formula & symmetry & case & theory & remark & vacuum work function [eV] \\
\hline
SrRu$_{2}$SiP & I4mm & (100) surface, 8.2 Å film & DFT (PBEsol) & - & 3.97 \\
Ru$_{4}$Ni & Immm & (010) surface, 7.4 Å film & HISS & - & 5.14 \\
Ca2LaZn3 & P4/mmm & (101) surface, 10.3 Å film & HSE12s & - & 3.02 \\
Ba$_{2}$Pt$_{6}$GeAs & R$\bar{3}$m & (10$\bar{1}$0) surface, 7.7 Å film & r2SCAN+SOC & - & 3.95 \\
BaRu$_{2}$As$_{2}$ & - & (101) film, about 8 Å thick (on the ordered crystal's own axes), with P for the outermost As & DFT (PBEsol) & - & 4.06 \\
Rh$_{4}$Co & R$\bar{3}$m & (11$\bar{2}$0) surface, 7.9 Å film & r2SCAN meta-GGA & - & 4.34 \\
HfSn$_{2}$S$_{2}$Se$_{4}$ & - & As$_{\mathrm{S}}$ in a sheet, 1 in 6 & r2SCAN meta-GGA & - & 6.29 \\
GdTe3 & Cmcm & sheet, 2 layers & rVV10 & - & 5.07 \\
HfTiNi2Si2 & Pmn21 & (100) surface, 5.5 Å film & r2SCAN meta-GGA & - & 4.50 \\
TaPd$_{2}$ & I4/mmm & (001) surface, 16.7 Å film & HSE06 hybrid DFT & - & 5.24 \\
YbNiAl & P-62m & (10-10) surface, 5.7 Å film & BEEF-vdW & - & 3.13 \\
LaZrCu & Cmcm & (001) surface, 9.9 Å film & r2SCAN meta-GGA & - & 3.37 \\
Rh$_{2}$AsBi & P2$_{1}$/c & (010) surface, 9.8 Å film & DFT (PBEsol) & - & 4.50 \\
Hf$_{3}$Zn$_{2}$ & P4/mmm & (101) surface, 9.5 Å film & vdW-DF2 & - & 4.32 \\
ThCr2Si2-type LaCo2P2 & I4/mmm & (101) surface, 7.1 Å film & DFT-LDA & - & 4.50 \\
Au5Ag6Ga & - & (001) film, about 12 Å thick ({110} on the underlying tetragonal axes), with Li for the outermost Ag & WC & - & 3.61 \\
YRh$_{2}$Zn$_{2}$ & P4/mbm & (100) surface, 18.0 Å film & r2SCAN+D3(BJ) & - & 4.39 \\
BaSrIn & F$\bar{4}$3m & (110) surface, 14.4 Å film & mTASK & doubtful: the run may have ended in a false, metastable or unconverged electronic or spin state & 2.09 \\
Ba$_{6}$Mg$_{5}$Ag & Cmmm & (100) surface, 9.0 Å film & DFT (PBEsol) & - & 2.58 \\
Au$_{3}$O$_{4}$ & P2$_{1}$/c & (010) surface, 13.6 Å film & r2SCAN-L & - & 6.46 \\
HfNi$_{7}$As$_{2}$ & I4/mmm & (100) surface, 5.6 Å film & r2SCAN+SOC & - & 4.41 \\
CoPt$_{2}$Al$_{4}$ & R$\bar{3}$m & (10$\bar{1}$1) surface, 10.7 Å film & DFT (PBEsol) & - & 4.17 \\
Au$_{2}$Ag$_{3}$ & Immm & (001) surface, 14.3 Å film & r2SCAN meta-GGA & doubtful & 4.16 \\
Ir$_{2}$In$_{5}$ & C2/c & (001) surface, 3.8 Å film & r2SCAN+SOC & - & 4.08 \\
Mg$_{5}$Pt$_{3}$ & I4/mcm & (101) surface, 9.4 Å film & HSE06 hybrid DFT & - & 3.63 \\
Ta$_{6}$WC$_{7}$ & C2/m & (100) surface, 9.8 Å film & WC & - & 3.64 \\
TiTaNiAu & P4mm & (110) surface, 4.5 Å film & r2SCAN meta-GGA & - & 4.36 \\
SmZn$_{2}$Al$_{2}$ & I4/mmm & (100) surface, 4.1 Å film & DFT (PBEsol) & not the ground state & 3.84 \\
Ni$_{2}$AuGa & - & (100) film, about 9 Å thick (on the ordered crystal's own axes) & optB88-vdW & - & 4.44 \\
Fe$_{2}$Co$_{3}$Ni$_{4}$ & C2/m & (001) surface, 10.5 Å film & HISS & doubtful: the run may have ended in a false, metastable or unconverged electronic or spin state & 4.46 \\
PdZrMoSe$_{6}$ & Cm & sheet, 2 layers & DFT-LDA & doubtful & 5.77 \\
ZrTeS$_{4}$ & - & Sb$_{\mathrm{Te}}$ in a sheet, 1 in 6 & r2SCAN meta-GGA & - & 6.05 \\